formula, space group, method, result
BaIn₂Ga₂ intermetallic, I4/mmm, r²SCAN, first-neighbor distance r(Ga–Ga) 2.55 Å; distance between the nearest indium and gallium atoms 2.85 Å; distance between the nearest barium and gallium atoms 3.62 Å
Sc₅In₂Sb (scandium indium antimonide), I4/mcm, r²SCAN, distance between the nearest scandium and indium atoms 2.96 Å; distance between the nearest scandium and antimony atoms 3.14 Å
Rh₂Pt₈Sn intermetallic, C2/m, r²SCAN, distance between the nearest rhodium and platinum atoms 2.72 Å; first-neighbor distance r(Pt–Pt) 2.75 Å; distance between the nearest platinum and tin atoms 2.80 Å
Pt6AlGe, P4/mmm, r²SCAN, distance between the nearest platinum and aluminum atoms 2.74 Å; first-neighbor distance r(Pt–Pt) 2.74 Å; distance between the nearest platinum and germanium atoms 2.76 Å
YPdAgSi₂ (yttrium palladium silver silicide), I4̄m2, r²SCAN, first-neighbor distance r(Si–Si) 2.30 Å; distance between the nearest silver and silicon atoms 2.51 Å; distance between the nearest palladium and silicon atoms 2.51 Å; distance between the nearest yttrium and silicon atoms 3.13 Å
InTa₂F₁₁ (indium tantalum fluoride), Ibam, r²SCAN, distance between the nearest tantalum and fluorine atoms 1.89 Å; distance between the nearest indium and fluorine atoms 2.73 Å
Cr₂FeC₂ (chromium iron carbide), Cmcm, r²SCAN, distance between the nearest iron and carbon atoms 1.95 Å; distance between the nearest chromium and carbon atoms 1.96 Å
HgMo6S8, R-3, r²SCAN, distance between the nearest mercury and sulfur atoms 2.41 Å; distance between the nearest molybdenum and sulfur atoms 2.41 Å